Calculations on CoGa2F9 (space group C2/m) with r²SCAN+U yield a bulk over shear modulus of 2.03, a longitudinal sound speed of 6.97 km/s, a transverse sound speed of 3.80 km/s, a mean sound speed of 4.24 km/s, a Debye temperature of 531 K and a minimum lattice thermal conductivity of 1.4 W/(m K). Calculations on ZrNb5C5 (space group C2/m) with r2SCAN yield a resistivity times mean free path along worst axis of 22.9 ×10⁻¹⁶ Ω m². Calculations on CdCo2F6 (space group P-31m) with HSE06 yield a calculated least direct gap of 3.99 eV. Calculations on SrHfCu4Al2 (space group P-6m2) with r2SCAN yield a magnetisation of 0.037 T and a spin polarisation at Fermi level of 4 %. Calculations on Er3CoGaS7 (space group P6_3) with r2SCAN (remark: 4f levels left out; 4f moments left out) yield a gap slope with pressure of -63.0 meV/GPa, a calculated gap slope with log volume of 4.26 eV, a calculated least direct gap slope with log volume of 4.26 eV, a log moment slope with log volume of -0.04 and a hydrostatic bulk modulus of 67.7 GPa. Calculations on pyrochlore silver antimonate with r2SCAN yield a gap slope with pressure of 34.1 meV/GPa, a calculated gap slope with log volume of -5.08 eV, a calculated least direct gap slope with log volume of -4.99 eV and a hydrostatic bulk modulus of 149 GPa. With r2SCAN, we obtain for PN2H (space group P212121) an electron density of states mass of 1.1 m_e, an effective density of conduction states at 300 K of 3e+19 per cm³, a distance to the next conduction band of 0.02 eV, a hole mass of 1.4 m_e, a hole density of states mass of 1.5 m_e and an effective density of valence states at 300 K of 4.6e+19 per cm³. Calculations on YAgS2 (space group Imma) with r²SCAN shifted to the HSE06 gap yield a calculated onset above band gap of 1.47 eV, an onset of direct absorption at 10 per μm of 3.51 eV, a direct absorption at 589 nm of 0.00 per μm and an efficiency of an ideal solar cell 0.5 μm thick by direct absorption of 1.2 %. With r²SCAN+U shifted to the HSE06 gap, we obtain for BaMnO2Cl (space group Cmcm) an onset of direct absorption at 1 per μm of 5.02 eV, a calculated onset above band gap of 0.25 eV, an onset of direct absorption at 10 per μm of 5.64 eV, a direct absorption at 589 nm of 0.00 per μm and an efficiency of an ideal solar cell 0.5 μm thick by direct absorption of 0.0 %. Calculations on Ba2ScAlTe5 (space group Cmc21) with r²SCAN+rVV10 yield a field gradient Vzz (Sc) of 0.93 ×10²¹ V/m², a field gradient's asymmetry (Sc) of 0.94, a quadrupole coupling size (Sc) of 4.93 MHz, a highest NQR line (Sc) of 0.956 MHz, a field gradient Vzz (Al) of -1.22 ×10²¹ V/m² and a field gradient's asymmetry (Al) of 0.56. With r2SCAN, we obtain for SrMgPtAg (space group R3m) a quadrupole coupling size (Mg) of 12.9 MHz, a highest NQR line (Mg) of 3.86 MHz, a field gradient Vzz (Ag) of 8.25 ×10²¹ V/m² and a field gradient's asymmetry (Ag) of 0.00. Calculations on YAuZn2Al (space group Imm2) with r2SCAN yield a calculated band gap with spin-orbit coupling of 0.00 eV.